First-principles data

When Y2VIrRh2 in C2/m is calculated with PET-OMAD-S (machine-learned potential), the volume is 17.2 Å³/atom.

When the (110) surface of WMo2Co2 in I4mm (10.9 Å film) is calculated with hybrid DFT (HSE06), the calculated band gap is 0.00 eV.

When K_{Ba} in BaMgAu2Al2 in P-3m1 (substituted fraction x = 1/9) is calculated with DFT (PBEsol), the substitution energy is 1.31 eV.

We ran r²SCAN+D3(BJ) on ZrTi3Se8 in P2/m and found that its energy of formation is -1.36 eV/atom.

When a (10-10) slab of 211 MAX phase Hf2AlC (slab thickness = 5.6 Å) is calculated with r²SCAN+D3(BJ), the density of states within about 0.2 eV of the Fermi level is 0.725 states/eV per atom.

When Mn_{Cu} in TaCuAl6 in P4/mmm (substituted fraction x = 1/4) is calculated with DFT (r2SCAN), the lattice constant a is 3.869 Å, the lattice constant c is 8.033 Å, the mean distance from the doped site to its 12 nearest neighbours is 2.676 Å and the change in volume per atom is -1.220 %.

We ran DFT (PBEsol) on neutral V_{Se} in MgPb3S3Se in R3m (relative to the pure elements, supercell of 32 atoms) and found that its defect formation energy is 1.98 eV.

When the (110) surface of Cd2OS in Cmc21 (10.5 Å film) is calculated with hybrid DFT (HSE06), the mean distance to the nearest neighbour is 2.203 Å, the distance between the film's outermost nuclei is 9.618 Å and the shortest distance between two atoms is 2.031 Å.

When Se_{I} (3-fold site) in SrIn2I4 in C2/m (substituted fraction x = 1/20) is calculated with rVV10 (remark: doubtful: the moment doesn't fit the electron count, so bands are partly filled on this k-mesh), the net spin moment of the cell is 0.750 μB and the largest spin moment on one atom is 0.183 μB.

When neutral V_{Nb} in NbW3S6Se2 in P3m1 (48 atoms per supercell) is calculated with DFT (LDA), the density of states within about 0.4 eV of the Fermi level is 0.152 states/eV per atom.

We ran rev-vdW-DF2 on a (110) slab of Ta4Nb4Mo in I4/mmm (slab thickness = 13.8 Å) and found that its density of states within about 0.2 eV of the Fermi level is 1.241 states/eV per atom.

When a (001) slab of Au2Ag3In2 in C2/m (slab thickness = 13.1 Å) is calculated with hybrid DFT (HSE06) (remark: doubtful: it includes the strain energy of another functional's geometry), the surface energy is 0.78 J/m2.